Computed values

Task: estimate the GW (G0W0@PBE) result for cubic SrF2 [Fm-3m, cubic].
Answer: theoretical band gap 10.05 eV

Task: estimate the PBE0@PBE result for Cs1 H2 Li1 O2 [Pm, monoclinic].
Answer: theoretical band gap 5.51 eV